Simulation summary

Crystal  Theory  Remark  Result
Cd0.5625Zn0.4375Te/MgTe interface, coherently strained to (001)-oriented Zn0.1875Cd0.8125Te  HSE06 + SOC  -  barrier height for electrons going from Cd0.5625Zn0.4375Te to MgTe 0.838 eV; barrier height for holes going from Cd0.5625Zn0.4375Te to MgTe 0.765 eV; calculated band gap of Cd0.5625Zn0.4375Te 1.40 eV; calculated band gap of MgTe 3.01 eV
Ga0.25In0.75As/In0.3125Al0.6875As0.5P0.5 interface, coherently strained to (001)-oriented InP  HSE06 + SOC  -  barrier height for electrons going from Ga0.25In0.75As to In0.3125Al0.6875As0.5P0.5 0.787 eV; barrier height for holes going from Ga0.25In0.75As to In0.3125Al0.6875As0.5P0.5 0.439 eV; calculated band gap of Ga0.25In0.75As 0.448 eV; calculated band gap of In0.3125Al0.6875As0.5P0.5 1.67 eV
In0.4375Ga0.5625As0.1875P0.8125/Al0.8125In0.1875P interface, coherently strained to (001)-oriented GaAs  HSE06 + SOC  -  barrier height for electrons going from In0.4375Ga0.5625As0.1875P0.8125 to Al0.8125In0.1875P -0.196 eV; barrier height for holes going from In0.4375Ga0.5625As0.1875P0.8125 to Al0.8125In0.1875P 0.494 eV; calculated band gap of In0.4375Ga0.5625As0.1875P0.8125 1.74 eV; calculated band gap of Al0.8125In0.1875P 2.04 eV
GaSb0.4375As0.5625/GaAs interface, coherently strained to (001)-oriented GaAs  HSE06 + SOC  -  barrier height for electrons going from GaSb0.4375As0.5625 to GaAs -0.151 eV; barrier height for holes going from GaSb0.4375As0.5625 to GaAs 0.661 eV; calculated band gap of GaSb0.4375As0.5625 0.794 eV; calculated band gap of GaAs 1.30 eV
InSb0.0625As0.9375/In0.5Al0.5As0.875Sb0.125 interface, coherently strained to (001)-oriented InAs  HSE06 + SOC  -  barrier height for electrons going from InSb0.0625As0.9375 to In0.5Al0.5As0.875Sb0.125 0.597 eV; barrier height for holes going from InSb0.0625As0.9375 to In0.5Al0.5As0.875Sb0.125 0.104 eV; calculated band gap of InSb0.0625As0.9375 0.212 eV; calculated band gap of In0.5Al0.5As0.875Sb0.125 0.913 eV
Ge/Ge0.78125Si0.21875 interface, coherently strained to (001)-oriented Si0.5Ge0.5  HSE06 + SOC  -  barrier height for electrons going from Ge to Ge0.78125Si0.21875 -0.0779 eV; barrier height for holes going from Ge to Ge0.78125Si0.21875 0.228 eV; calculated band gap of Ge 0.681 eV; calculated band gap of Ge0.78125Si0.21875 0.832 eV
Ga0.5625In0.4375As/In0.5Al0.5As0.6875Sb0.3125 interface, coherently strained to (001)-oriented In0.375Al0.625As  HSE06 + SOC  -  barrier height for electrons going from Ga0.5625In0.4375As to In0.5Al0.5As0.6875Sb0.3125 0.582 eV; barrier height for holes going from Ga0.5625In0.4375As to In0.5Al0.5As0.6875Sb0.3125 -0.284 eV; calculated band gap of Ga0.5625In0.4375As 0.719 eV; calculated band gap of In0.5Al0.5As0.6875Sb0.3125 1.02 eV
In0.3125Ga0.6875As0.75Sb0.25/In0.125Al0.6875Ga0.1875As0.625Sb0.375 interface, coherently strained to (001)-oriented InP  HSE06 + SOC  -  barrier height for electrons going from In0.3125Ga0.6875As0.75Sb0.25 to In0.125Al0.6875Ga0.1875As0.625Sb0.375 0.845 eV; barrier height for holes going from In0.3125Ga0.6875As0.75Sb0.25 to In0.125Al0.6875Ga0.1875As0.625Sb0.375 0.215 eV; calculated band gap of In0.3125Ga0.6875As0.75Sb0.25 0.495 eV; calculated band gap of In0.125Al0.6875Ga0.1875As0.625Sb0.375 1.55 eV
Ge/Zn0.25Mg0.75S0.75Se0.25 on GaAs(110)  HSE06 + SOC  this method failed a lab check: barrier for electrons  barrier height for electrons going from Ge to Zn0.25Mg0.75S0.75Se0.25 0.307 eV
AgNbO3/NaSbO3 interface, coherently strained to (001)-oriented AgNbO3  a dielectric-dependent hybrid + SOC  this method failed a lab check: barrier for electrons  barrier height for electrons going from AgNbO3 to NaSbO3 -0.570 eV
AlP/In0.5Al0.1875Ga0.3125P interface, coherently strained to (001)-oriented GaAs  HSE06 + SOC  -  barrier height for electrons going from AlP to In0.5Al0.1875Ga0.3125P 0.566 eV; barrier height for holes going from AlP to In0.5Al0.1875Ga0.3125P -0.292 eV; calculated band gap of AlP 1.89 eV; calculated band gap of In0.5Al0.1875Ga0.3125P 2.16 eV
GaSb0.5As0.5/AlAs interface, coherently strained to (001)-oriented In0.375Ga0.625As  HSE06 + SOC  -  barrier height for electrons going from GaSb0.5As0.5 to AlAs 0.0143 eV; barrier height for holes going from GaSb0.5As0.5 to AlAs 0.946 eV; calculated band gap of GaSb0.5As0.5 0.793 eV; calculated band gap of AlAs 1.75 eV
In0.625Ga0.375As0.875P0.125/In0.5Al0.5As0.5P0.5 on InP(001)  HSE06 + SOC  -  barrier height for electrons going from In0.625Ga0.375As0.875P0.125 to In0.5Al0.5As0.5P0.5 0.749 eV; barrier height for holes going from In0.625Ga0.375As0.875P0.125 to In0.5Al0.5As0.5P0.5 0.368 eV; calculated band gap of In0.625Ga0.375As0.875P0.125 0.659 eV; calculated band gap of In0.5Al0.5As0.5P0.5 1.78 eV
GaSb0.9375As0.0625/AlAs interface, coherently strained to (110)-oriented In0.96Ga0.04P  HSE06 + SOC  -  barrier height for electrons going from GaSb0.9375As0.0625 to AlAs 0.0743 eV; barrier height for holes going from GaSb0.9375As0.0625 to AlAs 1.36 eV; calculated band gap of GaSb0.9375As0.0625 0.390 eV; calculated band gap of AlAs 1.82 eV
Cd0.4375Zn0.5625Te/MgTe interface, coherently strained to (001)-oriented Zn0.1875Cd0.8125Te  HSE06 + SOC  -  barrier height for electrons going from Cd0.4375Zn0.5625Te to MgTe 0.767 eV; barrier height for holes going from Cd0.4375Zn0.5625Te to MgTe 0.814 eV; calculated band gap of Cd0.4375Zn0.5625Te 1.43 eV; calculated band gap of MgTe 3.01 eV
In0.5Al0.3125Ga0.1875As/In0.3125Ga0.6875As0.3125Sb0.6875 on InP(001)  HSE06 + SOC  -  barrier height for electrons going from In0.5Al0.3125Ga0.1875As to In0.3125Ga0.6875As0.3125Sb0.6875 0.136 eV; barrier height for holes going from In0.5Al0.3125Ga0.1875As to In0.3125Ga0.6875As0.3125Sb0.6875 -0.904 eV; calculated band gap of In0.5Al0.3125Ga0.1875As 1.11 eV